Calculated properties

Task: estimate the r²SCAN+rVV10 result for stannite-type HgCu₂SiTe₄.
Answer: net magnetic moment μ 0.00 μB/atom

Task: estimate the DFT-r2SCAN result for GaCuLa₂O₆ in R3̄, #148.
Answer: net magnetic moment μ 0.00 μB/atom